DFT results

Formula & Space group & Theory & Remark & Result \\
\hline
B$_5$P$_2$AsBi$_2$ & C2 & DFT-PBEsol & - & hole effective mass (harmonic mean over directions) 0.306 mₑ; isotropic shear modulus μ (Hill approximation) 107.5 GPa; VRH Young's modulus 250.6 GPa; highest Gamma-point phonon wavenumber of the calculated cell 734.5 1/cm; Poisson's ratio (Hill) 0.165; polycrystalline P-wave velocity 6.278 km/s \\
ZrSrP$_2$O$_8$ & P$\bar{3}$ & BLYP & - & hole effective mass (harmonic mean over directions) 2.275 mₑ \\
AlSc$_2$N$_3$ & Cmcm & DFT-PBEsol & - & hole effective mass (harmonic mean over directions) 0.397 mₑ; isotropic shear modulus μ (Hill approximation) 163.9 GPa; VRH Young's modulus 393.8 GPa; Poisson's ratio (Hill) 0.202; polycrystalline P-wave velocity 10.15 km/s \\
Al$_2$CaTe$_4$ & I422 & hybrid DFT (HSE06) & doubtful & hole effective mass (harmonic mean over directions) 0.299 mₑ \\
Bi$_2$P$_2$Te$_4$I$_3$Br & Cm & rVV10 & - & hole effective mass (harmonic mean over directions) 0.672 mₑ; isotropic shear modulus μ (Hill approximation) 10.03 GPa; VRH Young's modulus 26.22 GPa; highest Gamma-point phonon wavenumber of the calculated cell 260.9 1/cm; formation energy referenced to the Pm phases of BiPTe$_2$I$_2$ and BiPTe$_2$Br$_2$ 2.416 meV atom⁻¹; Poisson's ratio (Hill) 0.307 \\
Al$_2$MgSe$_2$S$_2$ & P2 & DFT (LDA) & - & hole effective mass (harmonic mean over directions) 1.007 mₑ; highest Gamma-point phonon wavenumber of the calculated cell 462.9 1/cm; formation energy referenced to the P$\bar{4}$2m phases of MgAl$_2$Se$_4$ and MgAl$_2$S$_4$ 2.533 meV atom⁻¹ \\
CdHgZn2TeSe3 & Cm & TASK & - & hole effective mass (harmonic mean over directions) 0.276 mₑ \\
PbBi2SnO6 & R3 & DFT (LDA) & - & hole effective mass (harmonic mean over directions) 1.377 mₑ \\
InAgCa$_2$S$_4$ & Cm & DFT-PBEsol & - & hole effective mass (harmonic mean over directions) 0.812 mₑ; isotropic shear modulus μ (Hill approximation) 10.24 GPa; VRH Young's modulus 27.44 GPa; Poisson's ratio (Hill) 0.340; polycrystalline P-wave velocity 3.525 km/s \\
Li2LaScTe4 & P2/m & AM05 & - & hole effective mass (harmonic mean over directions) 0.440 mₑ \\
CrK$_2$H$_5$ & P4/mmm & HISS & not the ground state & hole effective mass (harmonic mean over directions) 1.558 mₑ; isotropic shear modulus μ (Hill approximation) 15.17 GPa; VRH Young's modulus 36.99 GPa; c$_{11}$ 44.08 GPa; c$_{12}$ 3.71 GPa; c$_{13}$ 9.22 GPa \\
Mn$_5$Cd$_2$Te$_7$ & R3m & DFT (r2SCAN) & not the ground state & hole effective mass (harmonic mean over directions) 0.243 mₑ; largest atomic spin magnetic moment 4.645 Bohr magnetons \\
AgBC$_4$P$_4$ & P$\bar{4}$3m & MS0 & - & hole effective mass (harmonic mean over directions) 2.218 mₑ \\
HgCdBe$_2$S$_4$ & I$\bar{4}$ & DFT-PBEsol & - & hole effective mass (harmonic mean over directions) 0.498 mₑ; isotropic shear modulus μ (Hill approximation) 34.43 GPa; VRH Young's modulus 89.90 GPa; c$_{11}$ 114.3 GPa; c$_{12}$ 64.71 GPa \\
SbAsO$_4$ & I4$_1$/a & rev-vdW-DF2 & - & hole effective mass (harmonic mean over directions) 1.046 mₑ \\
SnCs$_2$Cl$_4$IBr & I4mm & TM & - & hole effective mass (harmonic mean over directions) 1.069 mₑ; formation energy referenced to the I4/mmm phases of Cs$_2$SnCl$_4$Br$_2$ and Cs$_2$SnCl$_4$I$_2$ 4.392 meV atom⁻¹ \\
SnAlNaS$_4$ & I$\bar{4}$ & DFT-PBEsol & doubtful & hole effective mass (harmonic mean over directions) 1.833 mₑ \\
RbNaO & F-43m & DFT (r2SCAN) & doubtful & hole effective mass (harmonic mean over directions) 3.404 mₑ \\
ZnSn$_3$O$_4$ & Pm & DFT (r2SCAN) & - & hole effective mass (harmonic mean over directions) 1.602 mₑ \\
NiCs$_2$F$_5$ & P4/mmm & DFT (r2SCAN) & doubtful & hole effective mass (harmonic mean over directions) 1.546 mₑ \\
Pb5S2Se3 & R-3m & DFT (r2SCAN) & doubtful & hole effective mass (harmonic mean over directions) 0.143 mₑ \\
Be$_2$Si$_2$PAs$_3$ & C2 & r²SCAN+D4 & - & hole effective mass (harmonic mean over directions) 0.249 mₑ \\
Mg6S3OSe2 & P1 & DFT-PBEsol & - & hole effective mass (harmonic mean over directions) 1.039 mₑ; isotropic shear modulus μ (Hill approximation) 18.62 GPa; VRH Young's modulus 50.59 GPa; highest Gamma-point phonon wavenumber of the calculated cell 434.0 1/cm; formation energy referenced to the Cc phases of Mg$_3$S$_2$Se and Mg$_3$O$_2$Se 26.79 meV atom⁻¹; Poisson's ratio (Hill) 0.359 \\
NaF$_3$ & R$\bar{3}$m & DFT-PBEsol & doubtful & hole effective mass (harmonic mean over directions) 5.773 mₑ \\